Computed values

We ran r2SCAN+rVV10 on the reaction O-H* + Hf(NMe2)4 → O-Hf(NMe2)3* + HNMe2 (Hf(NMe2)4 = tetrakis(dimethylamido)hafnium) at a full inhibitor layer of aniline (bound by aniline + OH* → C6H6N* + H2O; 4.2 per nm²) on amorphous HfO$_2$ surface with an OH density of 6.7 nm⁻² (1.19 nm² cell) (remark: not checked against measurements; a surface atom is drawn up, over an unknown barrier; one patch of a glass that a learned potential made) and found that its reaction energy (from the separated reactants to the adsorbed products) is 0.01 eV and its reaction energy (from the separated reactants to the separated products) is 0.46 eV.
We ran HSE06 on a Si dangling bond (backed by two N and one O) with added F near the interface of Si2N2O on Si(001) (3.4 Å into the amorphous Si2N2O from interface 2) (remark: one site in one model) and found that its net spin moment (charge state 0) is 0.00 μB, its length of the F atom's shortest bond, to Si (charge state 0) is 1.574 Å and its intrinsic atomic orbital (IAO) charge of the F atom (charge state 0) is -0.53 e.
When Ti at the coincidence interface of Al(111) with Ti-terminated TiN(111) (one solute atom per 0.90 nm², matched at 13:12 surface cells, rotated by 16.1°, TiN strained by -1.7% and -1.7%) is calculated with RPBE (remark: the same calculation in r2SCAN missed its lab check; an idealized interface, with no sites tried inside the TiN; may depend on the cell's size; the fracture surfaces are metastable; the conductor would break within itself first), the Rice-Wang change in the work of separation per solute atom (negative if embrittling) (solute on the TiN fracture surface) is 1.98 eV.
When S substituting for Si at the (111) twin boundary in MnP-type NiSi (0.88 solute atoms per nm²) is calculated with r2SCAN (remark: not checked against measurements), the segregation energy from the same sort of site in bulk NiSi (negative if bound) (most stable site) is -0.56 eV.
We ran ωB97M-V//ωB97X-D3(BJ) on gaseous InMe2(OtBu) (name: (tert-butoxo)dimethylindium) and found that its O 2p share of the orbital emptied by vertical ionization is 72 %, its C 2p share of the orbital emptied by vertical ionization is 17 % and its root-mean-square radius of the orbital emptied by vertical ionization is 1.4 Å.
We ran ωB97M-V/SMD//B3LYP-D4 on the aqueous oxidation of the Si-Si bond of Si(SiH3)F2-SiH3 (a cluster model of silicon) by H2O2 with F⁻ (3 further explicit waters, etchant at 1 mol/L, its parts already together, multistep oxidation) (remark: this method missed its lab check) and found that its Gibbs energy of the reactant complex relative to the separated reactants (25 °C) is 17.3 kJ/mol, its Gibbs energy of the first transition state relative to the separated reactants (Si-O forms and 2 H transfers, 25 °C) is 18.4 kJ/mol, its Gibbs energy of the intermediate relative to the separated reactants (adduct, 25 °C) is 4.2 kJ/mol, its Gibbs energy of the second transition state relative to the separated reactants (Si-O forms, Si-Si breaks, O-O breaks and 3 H transfers, 25 °C) is 37.6 kJ/mol and its Gibbs energy of the product complex relative to the separated reactants (25 °C) is -566.5 kJ/mol.
When V_O defect in amorphous In-Ga-Zn oxide, In/Ga/Zn = 1/4/1 (mean over 3 sites with 1 In + 1 Ga + 1 Zn around the O site, Fermi level at the conduction band minimum, against ½O2) is calculated with HSE06 (remark: a learned potential made the glass; not checked against measurements; some of its traps are shallow in r2SCAN, and may ionise in a larger cell), the formation energy (charge 0) is 3.28 eV.
When antipolar Pbca-Hf$_{0.5}$Zr$_{0.5}$O$_2$ with 12.5% of the host cations replaced by lutetium and 12.5% by niobium (stress-free, one quasi-random Hf12Zr12Lu4Nb4O64 cell) is calculated with r2SCAN+rVV10, the effective coordination number of Nb is 6.6, the mean bond length of Nb is 2.048 Å, the effective coordination number of O is 3.4 and the mean bond length of O is 2.131 Å.
When the aqueous cleavage of the Ti-O bond of Ti(OH)3-OSi(OH)3 (a cluster model of a silicate of Ti) by HF2⁻ (3 further explicit waters, etchant at 1 mol/L, a path on which the metal first binds the new group) is calculated with B3LYP-D4/C-PCM (remark: this method missed its lab check; the metal has fewer neighbors than in many solids, so may react far more easily than its film; the metal may hold too few waters; ωB97M-V's barriers on metals are below measured ones; forms with a further bridge, which can be much lower, were left out), the Gibbs energy rise at 25 °C (between the two points that set ωB97M-V's barrier) is 47.1 kJ/mol.
When SiCl* + H* → HCl* + Si* on NbSi$_2$ (10-12), Si-terminated surface is calculated with rev-vdW-DF2 (remark: this method missed its lab check), the activation barrier from the separately adsorbed reactants is 1.86 eV.
When Au2/Rh(111) (lowest heaped or upright form) is calculated with PBEsol, the shortest Au-Au distance within the cluster is 2.49 Å, the shortest distance to a surface Rh atom is 2.65 Å, the net Bader charge on the cluster is -0.25 e, the net Hirshfeld spin moment on the cluster is 0.0 μB and the adhesion energy against the free cluster frozen in this shape (positive if bound) is 2.74 eV.
When an O atom (bonded to 1 In and 2 Zn; 3.10 Å from the defect) at an O vacancy holding two H (charge 0; as two H on metals; the missing O was bonded to 2 In and 2 Zn; nearest metals Zn at 1.8 Å, In at 2.2 Å, In at 2.4 Å, Zn at 3.0 Å and Ga at 3.4 Å) in amorphous In-Ga-Zn oxide (In:Ga:Zn = 1:1:2) is calculated with r2SCAN (remark: not checked against measurements; a learned potential made the glass; with the core hole its sign may differ), the initial-state O 1s binding-energy shift (relative to its element's mean in the defect-free film) is -0.68 eV and the initial-state O 1s binding-energy shift (relative to the same atom without the defect) is -0.01 eV.